Calculated properties

Crystal & Symmetry & System & Method & Calculated electronic band gap [eV] \\
\hline
MnCr$_2$Se$_4$ & P$\bar{1}$, No. 2 & biaxially strained by -3% in the (001) plane & LDA & 0.00 \\
Cs2KInCl6 & R-3 & - & HSE06 & 5.10 \\
CdBeZn$_2$S$_4$ & P3m1, No. 156 & +2.25% [1$\bar{1}$00]/[0001] shear strain & r2SCAN & 2.33 \\
AgCuAl$_2$Te$_4$ & I$\bar{4}$, No. 82 & ε$_{biax}$ = +3% in the (100) plane, all other strains zero & CAM-B3LYP & 4.22 \\
B2 barium telluride & - & under 3 GPa pressure & HSE06 & 1.30 \\
Ga3AlPSb3 & Cm & - & r2SCAN & 0.34 \\
LaCuAs & P63/mmc & - & optPBE-vdW & 0.00 \\
Si$_5$C & P3m1, No. 156 & fixed Ge$_5$C cell & r2SCAN+SOC & 0.00 \\
BeZnTe2 & I-42d & - & HSE06 & 2.77 \\
GaAl$_4$BAs$_6$ & Cm, No. 8 & - & r2SCAN+D3(BJ) & 0.98 \\
GaAl2PSb2 & Imm2 & - & sX-LDA & 0.81 \\
K$_5$CuO$_4$ & C2/m, No. 12 & - & HSE12s & 2.71 \\